Calculated properties

tetragonal MnSrP (space group P4/nmm, No. 129), under 1.5 GPa pressure | DFT-PBEsol | calculated VBM–CBM gap: 0.0 eV
tetragonal CuSr<sub>2</sub>O<sub>2</sub>ClBr (space group I4mm, No. 107) | PBEsol+D3(BJ) | calculated VBM–CBM gap: 0.0 eV